Calculated properties

ordered Cd0.5Mg0.5S (Pmn21, #31), +2.4% uniaxial strain along [001], other dimensions held by DFT (r2SCAN) → calculated smallest direct gap 2.403 eV
Hf2Ta2C3 (I4/mmm) by DFT (r2SCAN) → resistivity from phonons at 300 K (in the basal plane) 61.52 μΩ cm, resistivity from phonons at 300 K (along c) 46.24 μΩ cm, electron-phonon coupling constant λ 0.934, electrons' mean free path at 300 K 2.955 nm